First-principles data

TlCr2SbO6 [R-3, no. 148] / r2SCAN+rVV10 / shear modulus of elasticity 34 GPa / Young's modulus (Y) 88 GPa
Mn2SeS [P-6m2, no. 187] / r2SCAN+rVV10 / density ρ 5.07 g/cm3 / E_hull (compound itself excluded from the hull) 11 meV/atom / atomization energy per atom 4.18 eV/atom
Ta3Co2B3Te [C2/m, no. 12], wavelength: 633, thickness: 10 / r2SCAN+rVV10, for the best-conducting or the mean polarisation (remark: above a zero of ε1 at 0.76 eV that is too damped to count) / ħω_p of the lowest plasmon (most conductive polarisation or polarisation average) 22.47 eV
Zr4Ti3Cu6 [R-3m, no. 166] / DFT-r2SCAN / volume per atom 15.9 Å3/atom
LuMnGa [Amm2, no. 38] / DFT-r2SCAN / largest atomic magnetic moment 3.90 μB / saturation magnetic polarisation Js 0.00 T / absolute value of the spin polarization at EF 0.0 % / E(lowest non-FM order) − E(FM) -135 meV per magnetic atom
KMnCl3 [Imma, no. 74] / r2SCAN+U+rVV10 / largest atomic magnetic moment 4.46 μB / saturation magnetic polarisation Js 0.00 T / E(lowest non-FM order) − E(FM) -38 meV per magnetic atom [measured: KMnCl3 (α, Pnma): ordered moment = 4.6 μB (for Mn)]
Ba2Zn(BO3)2 [R-3m, no. 166] / DFT-r2SCAN / total magnetic moment per atom 0.00 μB/atom
LaYCI2 [R3m, no. 160] / BEEF-vdW / density ρ 5.29 g/cm3